{"compound": "monoclinic ZrO2", "system": "osmium dopant on a zirconium site, charge 0, spin 1, about C1 symmetry, nucleus: Zr with 7 O at 2.05 to 2.26 Å, 3.19 Å from the atom with the most spin", "method": "DFT-HSE06", "remark": "hardly checked against measurements for such a metal; the isotropic part lacks core polarization", "axial ⁹¹Zr hyperfine coupling b (A∥ = a + 2b) [MHz]": -0.80}